Formula & Symmetry & Case & Functional & Density of states within about 0.4 eV of the Fermi level [states/eV per atom] & Spin polarisation near the Fermi level [%] & Net spin moment of the cell [μB] & Largest spin moment on one atom [μB] \\
\hline
Fe2SSe & P4/nmm & Sb substituting for Se, under +1.5% of biaxial strain in the (001) plane, 25% Sb & rev-vdW-DF2 & 0.760 & -24.83 & 2.166 & 0.636 \\